Computed values

| formula | space group | system | functional | remark | quadrupole coupling eQVzz/h of ⁴⁷Ti [MHz] | field-gradient asymmetry η |
|---|---|---|---|---|---|---|
| rutile TiO2 | #136 | Co on the Ti site (CoTi), charge +2, spin 3/2, about Cs symmetry, nucleus: Ti with 6 O at 1.82 to 2.17 Å, 2.17 Å from the atom with the most spin | HSE06 | not checked against measurements; a lower, rearranged state exists | 23.3 | 0.51 |